[PBEsol] ordered Hg0.5Zn0.5S(100) surface [Pna21, no. 33], slab thickness = 10.2 Å: theoretical min. direct gap = 1.161 eV